Computed values

PET-MAD-S 1.6 (machine-learned potential) predicts that Sn4SSe2Te (R3m, no. 160) (remark: without LO-TO splitting) has a maximum zone-center phonon frequency (no LO-TO splitting) of 204 cm⁻¹.